{"compound": "AgGa2Al5", "space_group": "C2/m", "method": "MS0", "density of states within about 0.4 eV of the Fermi energy [states/eV per atom]": 0.349}
{"compound": "ZrMnRh2", "space_group": "Fm-3m", "system": "neutral Zr vacancy, 32-atom cell", "method": "DFT (PBEsol)", "density of states within about 0.4 eV of the Fermi energy [states/eV per atom]": 0.477, "spin polarization around the Fermi energy [%]": 20.65, "net magnetic moment of the simulation cell (spin only) [Bohr magnetons]": 37.59, "maximum local spin moment [Bohr magnetons]": 3.903}
{"compound": "Ba2ZnIn", "space_group": "I4/mmm, no. 139", "method": "DFT (PBEsol)", "density of states within about 0.4 eV of the Fermi energy [states/eV per atom]": 0.726, "Hill shear modulus [GPa]": 16.41, "modulus of elasticity (Hill average) [GPa]": 40.58, "second-order elastic constant C11 [GPa]": 51.04, "second-order elastic constant C12 [GPa]": 7.55, "second-order elastic constant C13 [GPa]": 18.39}
{"compound": "IrNiCu2Al4", "space_group": "Cmm2, no. 35", "system": "neutral Ir_Cu, supercell size: 32 atoms", "method": "HSE06 hybrid DFT", "density of states within about 0.4 eV of the Fermi energy [states/eV per atom]": 0.167}
{"compound": "TlSe-type InGaSe2", "method": "r2SCAN meta-GGA", "density of states within about 0.4 eV of the Fermi energy [states/eV per atom]": 0.121}
{"compound": "Rh4Sn3Sb", "space_group": "Pm, no. 6", "system": "neutral Sn_i, supercell size: 32 atoms", "method": "r2SCAN meta-GGA", "remark": "doubtful: a label or description may not fit the structure that was computed", "density of states within about 0.4 eV of the Fermi energy [states/eV per atom]": 0.391}
{"compound": "MnFe9CoPt", "space_group": "P4mm", "system": "Cu substituting for Fe (site 2 of 6), 1 in 18", "method": "DFT (PBEsol)", "density of states within about 0.4 eV of the Fermi energy [states/eV per atom]": 1.030, "spin polarization around the Fermi energy [%]": -5.02, "net magnetic moment of the simulation cell (spin only) [Bohr magnetons]": 47.48, "maximum local spin moment [Bohr magnetons]": 2.705}
{"compound": "WTi2Si2C5", "space_group": "R3m, no. 160", "method": "BEEF-vdW", "remark": "doubtful: the average over energy may be far from the value at the Fermi level itself, and can even change the other way", "density of states within about 0.4 eV of the Fermi energy [states/eV per atom]": 0.286}
{"compound": "CaScCu2Ge2", "space_group": "P-3m1, no. 164", "method": "DFT-LDA", "density of states within about 0.4 eV of the Fermi energy [states/eV per atom]": 0.363}
{"compound": "TaMo3Se8", "space_group": "Pm, no. 6", "method": "r2SCAN+rVV10", "density of states within about 0.4 eV of the Fermi energy [states/eV per atom]": 0.309}
{"compound": "CaMg2LaAg4", "space_group": "R-3m, no. 166", "system": "neutral Mg_La, supercell size: 32 atoms", "method": "vdW-DF2", "density of states within about 0.4 eV of the Fermi energy [states/eV per atom]": 0.549}
{"compound": "GaSiTe4", "space_group": "I-4, no. 82", "system": "Br_Te, on 1 of 20 sublattice sites", "method": "r2SCAN meta-GGA", "density of states within about 0.4 eV of the Fermi energy [states/eV per atom]": 0.577}